spinel MgV2O4, Cr substitutional on Mg (Cr_Mg), 1 in 4 / DFT-PBEsol (remark: not the ground state) / density of states within about 0.4 eV of the Fermi level: 0.704 states/eV per atom / spin polarisation near the Fermi level: 73.58 % / net spin moment of the cell: 18.98 μB / largest spin moment on one atom: 2.985 μB
Ti2Ag intermetallic (I4/mmm), As substitutional on Ti (As_Ti), 1 in 18 / DFT-r2SCAN / density of states within about 0.4 eV of the Fermi level: 0.784 states/eV per atom
Cu2Sb-type MnAlGe (P4/nmm) / DFT-PBEsol / density of states within about 0.4 eV of the Fermi level: 0.564 states/eV per atom / spin polarisation near the Fermi level: -40.64 % / shear modulus (Hill average): 65.23 GPa / Young's modulus (Hill average): 168.9 GPa / elastic constant C11: 191.8 GPa / elastic constant C12: 126.1 GPa
Zr8N8Te3Se (Imm2) / DFT-PBEsol / density of states within about 0.4 eV of the Fermi level: 0.096 states/eV per atom / energy of mixing from Zr2N2Se and Zr2N2Te in the P63/mmc structure: 8.497 meV/atom
MgAgSn intermetallic (I4/mmm), Cu substitutional on Ag (Cu_Ag), 1 in 10 / DFT-PBEsol / density of states within about 0.4 eV of the Fermi level: 0.372 states/eV per atom
Cr5B2Ge (I4/mcm) / DFT-HSE06 / density of states within about 0.4 eV of the Fermi level: 0.622 states/eV per atom
Ti4N3 (Cmmm) / HSEsol / density of states within about 0.4 eV of the Fermi level: 0.386 states/eV per atom
Ba2AgCu intermetallic (P-1) / r2SCAN+SOC / density of states within about 0.4 eV of the Fermi level: 0.714 states/eV per atom
h-W2N3, Br substitutional on N (Br_N) (3-fold site), 1 in 24 / DFT (LDA) / density of states within about 0.4 eV of the Fermi level: 0.364 states/eV per atom
ScTi5Co6 intermetallic (C2/m), Hf substitutional on Ti (Hf_Ti) (site 2 of 3), 1 in 10 / DFT-PBEsol / density of states within about 0.4 eV of the Fermi level: 1.023 states/eV per atom / spin polarisation near the Fermi level: 8.39 % / largest spin moment on one atom: 0.691 μB
calcium silver silicide Ca2AgSi3 (Fmmm) / DFT (LDA) / density of states within about 0.4 eV of the Fermi level: 0.249 states/eV per atom
TaPt (Pmma), neutral Pt vacancy (site 1 of 2), 24-atom cell / DFT-PBEsol / density of states within about 0.4 eV of the Fermi level: 0.596 states/eV per atom
Ni7Zn intermetallic (Fm-3m) / BEEF-vdW / density of states within about 0.4 eV of the Fermi level: 1.309 states/eV per atom / spin polarisation near the Fermi level: -53.07 % / largest spin moment on one atom: 0.542 μB
Y3Ni6Al2 intermetallic (Im-3m), Sn substitutional on Al (Sn_Al), 1 in 8 / HSEsol / density of states within about 0.4 eV of the Fermi level: 0.415 states/eV per atom
Ta2RuCo5 intermetallic (Cmmm), Ni substitutional on Ru (Ni_Ru), 1 in 4 / r2SCAN+rVV10 / density of states within about 0.4 eV of the Fermi level: 0.873 states/eV per atom
thallium telluride TlTe (C2/c) / rev-vdW-DF2 (remark: doubtful) / density of states within about 0.4 eV of the Fermi level: 0.286 states/eV per atom